Computed values

crystal & space group & functional & density of electronic states g(E) within roughly 0.2 eV on either side of the Fermi level [states/eV per atom] \\
\hline
WTi2Mo2C5 & R3m & DFT-LDA & 0.484 \\